HSEsol gives the (10-10) facet of Y2RuFe3 (space group P63/mmc) (13.1-Å-thick slab) a computed bandgap energy of 0.0 eV.
r2SCAN predicts that Sn substituting for Bi (5-fold site) in Ba2SrPd4Bi3 (space group C222) (1 in 9) has a unit-cell parameter a of 6.913 Å, a b of 6.909 Å, a c of 11.42 Å, a mean dopant-site bond length (CN = 5) of 2.647 Å and a relative variation of the volume per atom of -0.615 %.
r2SCAN gives a neutral Hf vacancy in Hf4NbN4 (space group I4/m) (36-atom cell, from the pure elements) a formation energy E_f of 3.1 eV.
r2SCAN predicts that Ti2Co3Ir2Pt (space group C2/m) has a polycrystalline shear wave velocity of 3.418 km s⁻¹ and an elastic-constant Debye temperature T_D of 480.4 K.
PBEsol predicts that Al replacing Ge in Hf3Ge (space group P1) (substituted fraction x = 1/8) has a DOS near E_F (about ±0.4 eV) of 0.896 states/eV per atom.
MACE-MPA-0 (machine-learned potential) gives CoNiCu5 (space group C2/c) an isotropic shear modulus μ (Hill approximation) of 57.74 GPa, a Young's modulus (Voigt–Reuss–Hill average) of 152.9 GPa, a maximum zone-centre vibrational frequency of the computational cell of 248.0 cm-1, an energy of mixing ΔE_mix (reference states: Co2Cu5 and Ni2Cu5, both in space group Immm) of 11.32 meV per atom, a ν_VRH of 0.324 and a polycrystalline longitudinal elastic wave velocity v_l of 5.008 km s⁻¹.
WC gives Zr substituting for Ta in TaWN (space group P4/nmm) (1 in 8) (remark: doubtful: it includes the strain energy of another functional's geometry) a substitution energy of -1.2 eV.
SOGGA predicts that neutral N at an interstitial site in Ta3WS7Se (space group Cm) (36-site supercell, all Δμ = 0 relative to the elemental phases) (remark: doubtful: it includes the strain energy of another functional's geometry) has a formation energy E_f of 1.0 eV.
CAM-B3LYP gives BaCaCuN (space group Cmcm) a cell volume per atom of 24 Å³/atom.
HISS predicts that the (110) facet of YZr2Ga (space group Cmcm) (8.3-Å-thick slab) has an electron work function of 3.1 eV.
PBEsol gives a neutral Se vacancy defect (site 3 of 3) in a sheet of ordered ZrSe1.5Te0.5 (24-site supercell, all Δμ = 0 relative to the elemental phases) a formation energy E_f of 2.5 eV.
PBEsol predicts that the (11-20) surface of SrMnTeO6 (space group P312) (5.1 Å film) has an E_vac − E_VBM of 5.9 eV.
r²SCAN0 gives a neutral Se-on-Au antisite in K3AuSe2 (space group R-3c) (24-atom cell) (remark: doubtful: the run may have ended in a false, metastable or unconverged electronic or spin state) a computed largest eigenvalue gap in the neighborhood of the Fermi level of 3.073 eV, a computed gap between the highest occupied and lowest unoccupied levels of 0.000 eV and a largest on-site spin moment of 0.298 μ_B.
PBEsol predicts that Pd5Ni (space group C2/m) has an incompressibility of 204 GPa.
rev-vdW-DF2 predicts that a neutral Mo vacancy (site 2 of 3) in WMo3N2 (space group P-4m2) (24-atom cell, from the pure elements) (remark: doubtful: it includes the strain energy of another functional's geometry) has a formation energy E_f of 1.5 eV.
HSE06 predicts that the (0001) surface of Pt3AuSb8 (space group R-3) (3.8 Å film) (remark: doubtful: it includes the strain energy of another functional's geometry) has a specific surface energy of 0.6 J m⁻².
HSE06 gives the (0001) facet of Au2Ga2Sn (space group P63/mmc) (6.4-Å-thick slab) (remark: doubtful: it includes the strain energy of another functional's geometry) a specific surface energy of 0.8 J m⁻².
TM gives NbPdSi (space group Pnma) a computed bandgap energy of 0.0 eV.
HSE06 gives a neutral Bi vacancy defect (site 1 of 2) in MnBi2GeS6 (space group R3) (calculated in a cell of 30 atoms) (remark: not the ground state; doubtful: the cells may differ in a second way, such as a distortion that only some of them made, so their differences needn't come from the stated change) a M_tot per cell of 10 μ_B and a largest on-site spin moment of 4.395 μ_B.
MN15 predicts that Na replacing Si (site 3 of 5) in SiC (space group P3m1) (substituted fraction x = 1/35) has a computed largest eigenvalue gap in the neighborhood of the Fermi level of 2.629 eV, a computed gap between the highest occupied and lowest unoccupied levels of 2.629 eV, a M_tot per cell of 3 μ_B and a largest on-site spin moment of 0.312 μ_B. Experimentally, undoped SiC (hexagonal, P63mc) has a band gap of 3.26 eV.
LDA gives the (11-20) facet of Ag2Cu5 (space group R-3m) (6.7-Å-thick slab) an electron work function of 4.7 eV.
SevenNet-l3i5 (machine-learned potential) gives RuCo3Ni2Cu2 (space group P-1) an incompressibility of 222 GPa.
r2SCAN predicts that MnF2 (space group Pbcn) has a computed largest eigenvalue gap in the neighborhood of the Fermi level of 3.028 eV and a computed gap between the highest occupied and lowest unoccupied levels of 3.028 eV. Experiment gives MnF2 (rutile, P42/mnm) a band gap of 9.0 eV.
r2SCAN predicts that Bi2Ge2O7 (space group C2/m) has a unit-cell parameter a of 7.323 Å, a b of 9.101 Å and a c of 4.935 Å.